Simulation summary

With optB86b-vdW, we obtain for PtHg2 (P-3m1) a magnetic moment of 0.00 μB per atom. With HSE06 hybrid DFT, we obtain for Al2 O3 (Cm) a magnetic moment of 0.00 μB per atom. Calculations on Ba8 Bi10 O27 (R3̄) with r2SCAN meta-GGA yield a magnetic moment of 0.00 μB per atom. Calculations on Co2 Pt1 (Pnma) with r2SCAN meta-GGA yield a magnetic moment of 1.42 μB per atom. Calculations on Bi1 Pt1 Sb1 (P2₁3) with r2SCAN+rVV10 yield a magnetic moment of 0.00 μB per atom. Calculations on H1 Mn1 Na1 Te1 (P6̄m2) with r2SCAN+rVV10 yield a magnetic moment of 0.00 μB per atom. With r2SCAN+rVV10, we obtain for Ge1 Li3 Rh3 Sn2 Ti1 Zr2 (Imm2) a magnetic moment of 0.00 μB per atom. Calculations on As2 Bi1 In2 (P6̄m2) with r2SCAN+rVV10 yield a magnetic moment of 0.00 μB per atom. With r2SCAN meta-GGA, we obtain for Na3Ba2N (P-3m1) a magnetic moment of 0.00 μB per atom. With r2SCAN meta-GGA, we obtain for Ca2 O4 Rh1 (Cmce) (remark: the magnetic order is undecided) a magnetic moment of 0.14 μB per atom. Calculations on NaCuSi6As6 (P2/m) with r2SCAN meta-GGA yield a magnetic moment of 0.00 μB per atom. With r2SCAN+rVV10, we obtain for As1 Cs3 Te3 (P2₁3) a magnetic moment of 0.00 μB per atom. Calculations on Y3C2 (P-3m1) with r2SCAN meta-GGA yield a magnetic moment of 0.00 μB per atom. With DFT (PBEsol), we obtain for Li1 N5 Ti4 (I4/m) a magnetic moment of 0.00 μB per atom. With HSE06 hybrid DFT, we obtain for As1 P7 (Pm) a magnetic moment of 0.00 μB per atom. Calculations on B1 Mo1 O3 (P6₃22) with r2SCAN meta-GGA yield a magnetic moment of 0.00 μB per atom.